First-principles data

When GeVO₄ (I4₁/amd) is calculated with HSE06 hybrid DFT (remark: with a line 82% as strong at 363 cm⁻¹), the HSE06 Raman shift of the most intense line is 166 cm⁻¹.
We ran HSE06+D3 on AgPbI3 (Cmc21) (remark: with a line 71% as strong at 52 cm⁻¹) and found that its HSE06 Raman shift of the most intense line is 130 cm⁻¹.
We ran HSE06 hybrid DFT on CrTaO4 (P2/c) (remark: with a line 92% as strong at 116 cm⁻¹) and found that its HSE06 Raman shift of the most intense line is 635 cm⁻¹.
When GdFeO3-type TbGaO₃ is calculated with HSE06 hybrid DFT (remark: with a line 78% as strong at 259 cm⁻¹), the HSE06 Raman shift of the most intense line is 510 cm⁻¹.
We ran HSE06 hybrid DFT on CoCrO₄ (Cmcm) (remark: with a line 68% as strong at 844 cm⁻¹) and found that its HSE06 Raman shift of the most intense line is 1000 cm⁻¹.
When Cr₂Sb₂O₁₁ (R32) is calculated with HSE06+D3 (remark: with a line 85% as strong at 986 cm⁻¹), the HSE06 Raman shift of the most intense line is 327 cm⁻¹.
We ran HSE06 hybrid DFT on LiMnCl3 (C2/m) and found that its HSE06 Raman shift of the most intense line is 235 cm⁻¹, its HSE06 Raman efficiency of the most intense line above 50 cm⁻¹ is 25.6 10⁻⁹ per cm and steradian, its total Raman scattering efficiency above 50 cm⁻¹ (HSE06, LO modes excluded) is 100.3 10⁻⁹ per cm and steradian, its fraction of the total integrated Raman intensity in the strongest peak (HSE06) is 26 % and its highest zone-centre vibrational wavenumber from HSE06, excluding the LO shift is 297 cm⁻¹.